Computed values

## bare monoclinic ZrO2(-111), surface Zr atom (bonded to 6 O, and to O of the adsorbate; 1.3 Å below the adsorbate-free surface's top heavy atom) beside intact adsorbed CO2, coverage 0.75 per nm²
PBEsol ΔSCF on r²SCAN+rVV10 geometries results
remark: its lab check passed, but had no case like this; its calibration, in a metal, may not carry over; less sure for a transition metal in a compound
core-level Zr 3d5/2 binding energy (from the vacuum level of the adsorbate-free surface, calibrated to one measured line): 186.49 eV

## dehydrated a-SiO2 (strained, exposed Si sites, 1.4 free OH nm⁻²), Zr atom (bonded to 3 N and 5 C, and to O of the surface) of intact adsorbed ZrCp(NMe2)3, adsorbed at an areal density of 0.69/nm²
PBEsol ΔSCF on r²SCAN+rVV10 geometries results
remark: its lab check passed, but had no case like this; one small patch, and a learned potential made the glass; the surface is metastable, as it has a lower form; partly dissociated, with a bond stretched by over 18%; its calibration, in a metal, may not carry over; at best metastable, as a reacted form is lower; less sure for a transition metal in a compound
core-level Zr 3d5/2 binding energy (from the vacuum level of the adsorbate-free surface, calibrated to one measured line): 187.19 eV

## bare Si(100), with buckled dimers (p(2×2)), Zr atom (bonded to 4 N, and to 2 Si of the surface) of intact adsorbed Zr(NEtMe)4, coverage 0.42 per nm²
r²SCAN ΔSCF on r²SCAN+rVV10 geometries results
remark: its lab check passed, but had no case like this; partly dissociated, with a bond stretched by over 18%; its calibration, in a metal, may not carry over; less sure, as electrons probably drifted into a level that the hole pulls down; less sure for a transition metal in a compound
core-level Zr 3d5/2 binding energy (from the vacuum level of the adsorbate-free surface, calibrated to one measured line): 185.90 eV